Computed values

| Formula | Space group | Case | Theory | Remark | Formation energy from the elements [eV/atom] |
|---|---|---|---|---|---|
| orthorhombic BiAu₂In | Amm2 | - | BEEF-vdW | - | -0.10 |
| tetragonal YSrO₂Br | I4mm | - | GGA-PBEsol | - | -2.97 |
| orthorhombic CdPt₅ | Cmmm | - | MS-PBEl | doubtful: it includes the strain energy of another functional's geometry | -0.10 |
| orthorhombic Ge₄SPoTe₂ | Fmm2 | - | PET-MAD-S 1.6 (machine-learned potential) | - | 0.00 |
| La2SeSF2 | P21/m | 2 + 2 superlattice | SevenNet-l3i5 (machine-learned potential) | - | -3.08 |
| orthorhombic PtCoRuTa | Pmmm | - | OFR2 | doubtful: it includes the strain energy of another functional's geometry | -0.43 |
| monoclinic ordered Hf₀.₅Ti₀.₅Nb₂ | C2/m | 2/2 superlattice | BEEF-vdW | doubtful: it includes the strain energy of another functional's geometry | 0.06 |
| CoPdNi6Ge4 | P4mm | 2 + 2 superlattice | r²SCAN | - | -0.24 |
| hexagonal ordered GaSe₀.₅S₀.₅ | P6₃mc | - | rev-vdW-DF2 | - | -0.64 |
| cubic IrCoLiSi | F4̄3m | 1/1 superlattice | SevenNet-0 (machine-learned potential) | - | -0.54 |
| tetragonal MgAs₂ | I4₁22 | - | GGA-PBEsol | - | -0.30 |
| tetragonal Fe₂Ta₃ | I4/mmm | - | GGA-PBEsol | - | -0.04 |
| rhombohedral BiInCdSe | R3m | - | GGA-PBEsol | - | -0.21 |
| CaTlSCl | - | sheet | rev-vdW-DF2 | - | -1.66 |
| orthorhombic ordered Mo₀.₅W₀.₅Fe₃ | Amm2 | 1/1 superlattice | PET-OMat-S (machine-learned potential) | - | 0.06 |
| monoclinic V₅Nb₅Ta₂ | P2/m | 1/1 superlattice | SOGGA | - | 0.08 |
| monoclinic AgLaO₂ | P2/c | - | PBEsol+D3(BJ) | doubtful: it includes the strain energy of another functional's geometry | -2.20 |
| ZrScCu2Si2 | Pmn21 | 2 + 2 superlattice | GGA-PBEsol | - | -0.72 |
| cubic Mg₂C | Fm3̄m | - | LDA | - | 0.20 |
| orthorhombic ordered RbCuS₀.₅Se₀.₅ | Amm2 | - | r²SCAN | - | -0.86 |
| triclinic In₂H₂SeS | P1̄ | 2/2 superlattice | LDA | doubtful: it includes the strain energy of another functional's geometry | -0.35 |
| NbRuO4 | Cmmm | 1 + 1 superlattice | r²SCAN | - | -2.07 |
| orthorhombic ordered WSi₀.₅Ge₁.₅ | Amm2 | - | SCAN | doubtful: it includes the strain energy of another functional's geometry | -0.01 |
| RbTlF2 | Pmmn | 2 + 2 superlattice | LDA | doubtful: it includes the strain energy of another functional's geometry | -2.44 |